First-principles data

* SmMg2H7 (P41212), (101) surface, ending in H (out of Mg2H3) over MgH (out of Mg2H3), Mg, half a plane of H and H, from the bulk band edges: DFT-HSE06 (remark: 4f levels left out) electron affinity 2.0 eV
* SNAS (NbAl3Sr3Si2O14), (10-10) facet, terminated by O over Sr, from the bulk band edges: DFT-r2SCAN electron affinity 2.6 eV
* Al2Ag2Te3S (11-1) (C2), terminated by AgAlTe over S, from the bulk band edges: DFT-HSE06 electron affinity 3.6 eV
* CoNd2BaO5 (013) (Immm), terminated by CoO over O, from the bulk band edges: r²SCAN+U (remark: 4f levels left out) electron affinity 2.1 eV
* Ba2VSi2O8 (P4bm), (110) surface, ending in SiO over 2 O, from the bulk band edges: r²SCAN+U electron affinity 2.9 eV
* InBa2SbO6 (100) (Fm-3m), terminated by InSbO4 over O, from the bulk band edges: DFT-HSE06 electron affinity 4.0 eV
* VInZnF6 (001) (C2), terminated by half a layer of In over 3 F, from the bulk band edges: r²SCAN+U electron affinity 4.1 eV
* AuCuF5 (010) (P-1), terminated by half a layer of Au over F, from the bulk band edges: DFT-HSE06 electron affinity 6.0 eV
* GdOBr (001) (P4/nmm), terminated by Br over Gd, from the bulk band edges: r²SCAN+rVV10 electron affinity 3.1 eV
* CoSn2O5 (Cmcm), (110) surface, ending in 2 O over O, from the bulk band edges: r²SCAN+U electron affinity 4.7 eV
* InP4N7 (100) (Pmn21), terminated by InN over P, from the bulk band edges: DFT-HSE06 electron affinity 1.1 eV
* diopside-type MgCaGe2O6 (001), terminated by O over O, O and Ge, from the bulk band edges: DFT-r2SCAN electron affinity 2.4 eV
* MnNaK2O4 (101) (Fddd), terminated by K over Na, from the bulk band edges: r²SCAN+U electron affinity 1.5 eV
* Cu2CaF9 (01-11) (P321), terminated by half a layer of F over F and F, from the bulk band edges: DFT-r2SCAN (remark: The work function lies outside the usual range, so it may be wrong; The electron affinity lies outside the usual range, so it may be wrong) electron affinity 9.0 eV
* Ta3LuO9 (10-1) (P21/m), terminated by Lu over 2 O, from the bulk band edges: DFT-HSE06 electron affinity 2.2 eV
* Ti2CaF10 (10-2) (C2), terminated by F over F and CaTi2F6, from the bulk band edges: DFT-HSE06 electron affinity 4.8 eV